Relaxed structures from a DFT study of CHCCHCHCHC adsorbed on N/Ti-terminated TiN(100)

They can include metastable forms and reference structures, such as a clean host or a free molecule. Learned potentials proposed many of the starting structures, and made any amorphous part.

A slab (C6H4N48Ti48), relaxed in rev-vdW-DF2 with the first 48 atoms held:
106
Lattice="10.7848 0 0 -4.148 9.9552 0 0 0 25" pbc="T T F"
N 0.01 0 6
Ti 2.084 0.415 6
N 4.158 0.83 6
Ti 6.232 1.244 6
N 8.306 1.659 6
Ti -0.405 2.074 6
N 1.669 2.489 6
Ti 3.743 2.904 6
N 5.817 3.318 6
Ti 7.891 3.733 6
N -0.82 4.148 6
Ti 1.254 4.563 6
N 3.328 4.978 6
Ti 5.402 5.392 6
N 7.476 5.807 6
Ti -1.234 6.222 6
N 0.84 6.637 6
Ti 2.914 7.052 6
N 4.988 7.466 6
Ti 7.062 7.881 6
N -1.649 8.296 6
Ti 0.425 8.711 6
N 2.499 9.126 6
Ti 4.573 9.54 6
Ti 0.01 0 8.115
N 2.084 0.415 8.115
Ti 4.158 0.83 8.115
N 6.232 1.244 8.115
Ti 8.306 1.659 8.115
N -0.405 2.074 8.115
Ti 1.669 2.489 8.115
N 3.743 2.904 8.115
Ti 5.817 3.318 8.115
N 7.891 3.733 8.115
Ti -0.82 4.148 8.115
N 1.254 4.563 8.115
Ti 3.328 4.978 8.115
N 5.402 5.392 8.115
Ti 7.476 5.807 8.115
N -1.234 6.222 8.115
Ti 0.84 6.637 8.115
N 2.914 7.052 8.115
Ti 4.988 7.466 8.115
N 7.062 7.881 8.115
Ti -1.649 8.296 8.115
N 0.425 8.711 8.115
Ti 2.499 9.126 8.115
N 4.573 9.54 8.115
Ti 2.087 0.436 10.233
Ti 6.222 1.271 10.209
N 8.308 1.661 10.239
Ti -0.386 2.07 10.226
N 1.668 2.489 10.249
Ti 3.753 2.894 10.229
N 5.821 3.32 10.24
Ti 7.875 3.727 10.212
N -0.819 4.145 10.244
Ti 1.271 4.541 10.224
N 3.334 4.979 10.245
Ti 5.405 5.367 10.215
N 7.476 5.802 10.241
Ti -1.234 6.224 10.225
N 0.843 6.634 10.242
Ti 2.91 7.049 10.208
N 4.985 7.457 10.237
Ti 7.065 7.881 10.225
N -1.65 8.302 10.248
Ti 0.415 8.729 10.224
N 2.497 9.128 10.243
Ti 4.573 9.54 10.22
N -4.134 9.953 10.239
N 4.156 0.829 10.276
Ti 8.305 1.667 12.226
Ti -0.828 4.158 12.231
Ti 7.466 5.794 12.235
Ti 0.86 6.63 12.229
Ti 4.977 7.449 12.224
Ti -1.648 8.2 12.238
Ti 2.512 9.114 12.231
Ti 6.562 9.911 12.226
Ti 4.24 0.866 12.349
Ti 1.657 2.551 12.344
N 3.775 2.962 12.259
Ti 3.342 4.974 12.258
N 6.246 1.231 12.358
N -0.414 2.07 12.366
Ti 5.835 3.345 12.382
N 7.906 3.73 12.371
N 1.248 4.584 12.361
N 5.406 5.407 12.355
N -1.229 6.207 12.398
N 2.913 7.053 12.38
N 7.049 7.859 12.377
N 0.43 8.705 12.375
N 4.56 9.537 12.393
N 2.003 0.307 12.588
C 2.631 1.004 13.635
C 1.816 1.727 14.564
C 5.667 3.17 14.629
H 0.809 1.317 14.746
C 4.486 3.463 15.013
H 6.466 2.73 15.23
C 2.047 2.96 15.181
C 3.2 3.812 15.256
H 1.174 3.357 15.709
H 3.026 4.803 15.693

A slab (C6H4N48Ti48), relaxed in rev-vdW-DF2 with the first 48 atoms held:
106
Lattice="10.7848 0 0 -4.148 9.9552 0 0 0 25" pbc="T T F"
N 0.01 0 6
Ti 2.084 0.415 6
N 4.158 0.83 6
Ti 6.232 1.244 6
N 8.306 1.659 6
Ti -0.405 2.074 6
N 1.669 2.489 6
Ti 3.743 2.904 6
N 5.817 3.318 6
Ti 7.891 3.733 6
N -0.82 4.148 6
Ti 1.254 4.563 6
N 3.328 4.978 6
Ti 5.402 5.392 6
N 7.476 5.807 6
Ti -1.234 6.222 6
N 0.84 6.637 6
Ti 2.914 7.052 6
N 4.988 7.466 6
Ti 7.062 7.881 6
N -1.649 8.296 6
Ti 0.425 8.711 6
N 2.499 9.126 6
Ti 4.573 9.54 6
Ti 0.01 0 8.115
N 2.084 0.415 8.115
Ti 4.158 0.83 8.115
N 6.232 1.244 8.115
Ti 8.306 1.659 8.115
N -0.405 2.074 8.115
Ti 1.669 2.489 8.115
N 3.743 2.904 8.115
Ti 5.817 3.318 8.115
N 7.891 3.733 8.115
Ti -0.82 4.148 8.115
N 1.254 4.563 8.115
Ti 3.328 4.978 8.115
N 5.402 5.392 8.115
Ti 7.476 5.807 8.115
N -1.234 6.222 8.115
Ti 0.84 6.637 8.115
N 2.914 7.052 8.115
Ti 4.988 7.466 8.115
N 7.062 7.881 8.115
Ti -1.649 8.296 8.115
N 0.425 8.711 8.115
Ti 2.499 9.126 8.115
N 4.573 9.54 8.115
Ti 2.063 0.409 10.243
N 4.154 0.833 10.246
Ti 6.245 1.246 10.222
N 8.317 1.659 10.247
Ti 3.713 2.903 10.227
N 5.811 3.318 10.24
Ti 7.91 3.724 10.219
Ti 1.238 4.544 10.234
N 3.325 4.981 10.24
Ti 5.405 5.39 10.202
N 7.474 5.809 10.238
Ti -1.237 6.25 10.204
N 0.839 6.642 10.236
Ti 2.907 7.055 10.202
N 4.99 7.466 10.237
Ti 7.081 7.906 10.227
N -1.648 8.298 10.246
Ti 0.392 8.713 10.211
N 2.495 9.125 10.237
Ti 4.594 9.554 10.236
N 0.012 0.007 10.254
Ti -0.386 2.068 10.252
N 1.67 2.483 10.264
N -0.824 4.146 10.252
Ti 4.175 0.828 12.234
Ti 8.218 1.618 12.239
Ti 5.808 3.332 12.227
Ti 3.329 4.989 12.226
Ti 7.449 5.823 12.228
Ti 0.858 6.653 12.221
Ti 4.968 7.453 12.221
Ti 2.491 9.114 12.223
N 2.122 0.417 12.303
Ti -0.857 4.257 12.303
N 1.294 4.635 12.313
N -1.233 6.217 12.35
N 7.04 7.843 12.338
Ti -4.099 9.85 12.308
N 6.221 1.245 12.4
Ti 1.712 2.504 12.37
N 3.751 2.911 12.385
N 7.875 3.737 12.361
N 5.398 5.391 12.381
N 2.913 7.058 12.371
Ti -1.629 8.287 12.397
N 0.434 8.717 12.373
N 4.562 9.52 12.388
N -0.446 1.969 12.548
C -0.194 2.84 13.616
C 0.753 2.588 14.638
C -1.792 8.043 14.661
C 0.655 0.07 14.806
H 6.195 9.92 14.773
C -2.682 8.925 14.856
C 1.245 1.355 15.059
H 1.148 3.483 15.136
H -1.264 7.349 15.31
H 2.159 1.362 15.661

A slab (C6H4N48Ti48), relaxed in rev-vdW-DF2 with the first 48 atoms held:
106
Lattice="10.7848 0 0 -4.148 9.9552 0 0 0 25" pbc="T T F"
N 0.01 0 6
Ti 2.084 0.415 6
N 4.158 0.83 6
Ti 6.232 1.244 6
N 8.306 1.659 6
Ti -0.405 2.074 6
N 1.669 2.489 6
Ti 3.743 2.904 6
N 5.817 3.318 6
Ti 7.891 3.733 6
N -0.82 4.148 6
Ti 1.254 4.563 6
N 3.328 4.978 6
Ti 5.402 5.392 6
N 7.476 5.807 6
Ti -1.234 6.222 6
N 0.84 6.637 6
Ti 2.914 7.052 6
N 4.988 7.466 6
Ti 7.062 7.881 6
N -1.649 8.296 6
Ti 0.425 8.711 6
N 2.499 9.126 6
Ti 4.573 9.54 6
Ti 0.01 0 8.115
N 2.084 0.415 8.115
Ti 4.158 0.83 8.115
N 6.232 1.244 8.115
Ti 8.306 1.659 8.115
N -0.405 2.074 8.115
Ti 1.669 2.489 8.115
N 3.743 2.904 8.115
Ti 5.817 3.318 8.115
N 7.891 3.733 8.115
Ti -0.82 4.148 8.115
N 1.254 4.563 8.115
Ti 3.328 4.978 8.115
N 5.402 5.392 8.115
Ti 7.476 5.807 8.115
N -1.234 6.222 8.115
Ti 0.84 6.637 8.115
N 2.914 7.052 8.115
Ti 4.988 7.466 8.115
N 7.062 7.881 8.115
Ti -1.649 8.296 8.115
N 0.425 8.711 8.115
Ti 2.499 9.126 8.115
N 4.573 9.54 8.115
Ti 2.066 0.387 10.232
N 4.162 0.828 10.243
Ti 6.249 1.254 10.208
Ti 3.738 2.906 10.217
N 5.814 3.322 10.235
Ti 7.898 3.717 10.209
Ti 1.244 4.564 10.223
N 3.322 4.978 10.235
Ti 5.389 5.393 10.207
N 7.469 5.811 10.232
Ti -1.238 6.249 10.208
N 0.835 6.639 10.242
Ti 2.902 7.047 10.209
N 4.988 7.472 10.236
Ti 7.084 7.913 10.214
N -1.646 8.293 10.248
Ti 0.4 8.7 10.219
N 2.499 9.128 10.245
Ti 4.596 9.565 10.237
N 0.013 0.005 10.258
N 8.309 1.661 10.28
Ti -0.425 2.065 10.287
N 1.67 2.483 10.252
N -0.824 4.147 10.255
Ti 4.173 0.815 12.23
Ti 1.773 2.505 12.244
Ti 5.796 3.334 12.222
Ti 3.327 4.995 12.229
Ti 7.447 5.826 12.214
Ti 0.85 6.638 12.235
Ti 4.96 7.455 12.22
Ti 2.499 9.12 12.231
N 2.12 0.428 12.331
Ti 8.252 1.67 12.346
N 7.826 3.779 12.294
Ti -0.862 4.218 12.306
N 7.038 7.848 12.324
Ti -4.071 9.84 12.334
N 6.239 1.247 12.395
N -0.362 2.03 12.379
N 3.753 2.907 12.393
N 1.25 4.558 12.383
N 5.391 5.4 12.372
N -1.236 6.21 12.369
N 2.911 7.054 12.384
Ti -1.607 8.284 12.396
N 0.445 8.711 12.37
N 4.573 9.537 12.385
C -0.885 2.533 13.595
C -1.804 8.226 14.651
H 5.919 9.515 14.725
C -0.173 2.39 14.848
C -2.814 8.98 14.835
C -3.828 9.888 14.775
C 0.485 1.289 15.309
H -1.251 7.609 15.357
H -0.155 3.283 15.485
H 1.121 1.4 16.194

A slab (C6H4N48Ti48), relaxed in rev-vdW-DF2 with the first 48 atoms held:
106
Lattice="10.7848 0 0 -4.148 9.9552 0 0 0 25" pbc="T T F"
N 0.01 0 6
Ti 2.084 0.415 6
N 4.158 0.83 6
Ti 6.232 1.244 6
N 8.306 1.659 6
Ti -0.405 2.074 6
N 1.669 2.489 6
Ti 3.743 2.904 6
N 5.817 3.318 6
Ti 7.891 3.733 6
N -0.82 4.148 6
Ti 1.254 4.563 6
N 3.328 4.978 6
Ti 5.402 5.392 6
N 7.476 5.807 6
Ti -1.234 6.222 6
N 0.84 6.637 6
Ti 2.914 7.052 6
N 4.988 7.466 6
Ti 7.062 7.881 6
N -1.649 8.296 6
Ti 0.425 8.711 6
N 2.499 9.126 6
Ti 4.573 9.54 6
Ti 0.01 0 8.115
N 2.084 0.415 8.115
Ti 4.158 0.83 8.115
N 6.232 1.244 8.115
Ti 8.306 1.659 8.115
N -0.405 2.074 8.115
Ti 1.669 2.489 8.115
N 3.743 2.904 8.115
Ti 5.817 3.318 8.115
N 7.891 3.733 8.115
Ti -0.82 4.148 8.115
N 1.254 4.563 8.115
Ti 3.328 4.978 8.115
N 5.402 5.392 8.115
Ti 7.476 5.807 8.115
N -1.234 6.222 8.115
Ti 0.84 6.637 8.115
N 2.914 7.052 8.115
Ti 4.988 7.466 8.115
N 7.062 7.881 8.115
Ti -1.649 8.296 8.115
N 0.425 8.711 8.115
Ti 2.499 9.126 8.115
N 4.573 9.54 8.115
Ti 2.068 0.439 10.236
N 4.152 0.831 10.248
Ti 6.216 1.239 10.206
N 8.304 1.658 10.234
Ti -0.374 2.073 10.223
Ti 3.714 2.899 10.223
N 5.815 3.317 10.234
Ti 7.898 3.739 10.205
Ti 1.244 4.542 10.214
N 3.326 4.981 10.243
Ti 5.404 5.395 10.22
N 7.479 5.806 10.238
Ti -1.224 6.204 10.221
N 0.848 6.632 10.227
Ti 2.92 7.058 10.221
N 4.992 7.467 10.238
Ti 7.058 7.885 10.221
N -1.65 8.295 10.231
Ti 0.425 8.717 10.224
N 2.506 9.133 10.231
Ti 4.582 9.536 10.207
N 1.671 2.496 10.265
N -0.818 4.142 10.256
N -4.14 9.949 10.253
Ti 4.26 0.833 12.238
Ti 8.28 1.652 12.218
Ti 5.838 3.327 12.224
Ti 3.425 5.014 12.229
Ti 7.459 5.795 12.231
Ti 0.866 6.751 12.207
Ti 5.001 7.468 12.232
Ti -1.634 8.172 12.203
Ti 2.523 9.127 12.224
Ti 10.701 0.004 12.306
N -0.473 2.045 12.269
Ti -0.887 4.127 12.295
N 2.131 0.281 12.445
N 6.238 1.252 12.39
N 3.754 2.916 12.376
N 7.892 3.725 12.389
N 1.282 4.655 12.445
N 5.419 5.393 12.401
N -1.226 6.204 12.379
N 2.927 7.06 12.387
N 7.074 7.867 12.387
N 0.434 8.724 12.398
N 4.561 9.537 12.381
Ti 1.679 2.45 12.462
C 1.654 0.816 13.619
C 0.831 4.527 13.817
C 0.889 3.222 14.289
H 0.674 5.462 14.411
C 1.023 0.31 14.752
H -3.096 9.203 15.028
C 0.436 2.628 15.48
C 0.458 1.249 15.671
H -0.002 3.243 16.28
H 0.029 0.847 16.593

A slab (C6H4N48Ti48), relaxed in rev-vdW-DF2 with the first 48 atoms held:
106
Lattice="10.7848 0 0 -4.148 9.9552 0 0 0 25" pbc="T T F"
N 0.01 0 6
Ti 2.084 0.415 6
N 4.158 0.83 6
Ti 6.232 1.244 6
N 8.306 1.659 6
Ti -0.405 2.074 6
N 1.669 2.489 6
Ti 3.743 2.904 6
N 5.817 3.318 6
Ti 7.891 3.733 6
N -0.82 4.148 6
Ti 1.254 4.563 6
N 3.328 4.978 6
Ti 5.402 5.392 6
N 7.476 5.807 6
Ti -1.234 6.222 6
N 0.84 6.637 6
Ti 2.914 7.052 6
N 4.988 7.466 6
Ti 7.062 7.881 6
N -1.649 8.296 6
Ti 0.425 8.711 6
N 2.499 9.126 6
Ti 4.573 9.54 6
Ti 0.01 0 8.115
N 2.084 0.415 8.115
Ti 4.158 0.83 8.115
N 6.232 1.244 8.115
Ti 8.306 1.659 8.115
N -0.405 2.074 8.115
Ti 1.669 2.489 8.115
N 3.743 2.904 8.115
Ti 5.817 3.318 8.115
N 7.891 3.733 8.115
Ti -0.82 4.148 8.115
N 1.254 4.563 8.115
Ti 3.328 4.978 8.115
N 5.402 5.392 8.115
Ti 7.476 5.807 8.115
N -1.234 6.222 8.115
Ti 0.84 6.637 8.115
N 2.914 7.052 8.115
Ti 4.988 7.466 8.115
N 7.062 7.881 8.115
Ti -1.649 8.296 8.115
N 0.425 8.711 8.115
Ti 2.499 9.126 8.115
N 4.573 9.54 8.115
N 0.01 0.002 10.24
Ti 2.103 0.433 10.221
Ti 6.208 1.246 10.233
N 8.309 1.66 10.242
Ti -0.395 2.111 10.225
Ti 3.73 2.897 10.246
Ti 7.921 3.746 10.225
N -0.822 4.147 10.246
Ti 1.245 4.549 10.233
N 3.325 4.975 10.248
Ti 5.398 5.391 10.239
N 7.482 5.806 10.244
Ti -1.228 6.189 10.212
N 0.838 6.637 10.246
Ti 2.919 7.048 10.226
N 4.989 7.469 10.239
Ti 7.06 7.866 10.208
N -1.649 8.289 10.239
Ti 0.428 8.714 10.205
N 2.498 9.128 10.243
Ti 4.566 9.534 10.207
N 4.159 0.832 10.271
N 1.672 2.491 10.255
N 5.825 3.322 10.252
Ti 8.331 1.651 12.23
Ti 5.918 3.344 12.236
Ti 7.49 5.82 12.24
Ti 5.005 7.483 12.234
Ti -1.66 8.284 12.221
Ti 2.51 9.123 12.236
Ti -4.137 9.941 12.22
N 2.05 0.367 12.324
Ti 4.149 0.752 12.345
Ti 1.613 2.468 12.308
N 1.24 4.57 12.253
Ti 3.316 5.095 12.292
Ti 0.828 6.636 12.251
N 6.248 1.252 12.373
N -0.397 2.057 12.379
N 3.784 2.972 12.388
N 7.892 3.73 12.377
Ti -0.807 4.179 12.428
N 5.417 5.405 12.393
N -1.231 6.239 12.355
N 2.914 7.081 12.399
N 7.065 7.88 12.377
N 0.423 8.713 12.397
N 4.576 9.546 12.38
C 3.522 2.313 13.613
C 2.767 3.013 14.565
C 2.728 4.452 14.634
H 3.702 4.976 14.621
C -0.79 4.166 14.685
C 0.332 4.699 14.998
C 1.593 5.213 15.06
H 2.24 2.442 15.341
H -1.465 3.584 15.317
H 1.739 6.252 15.376
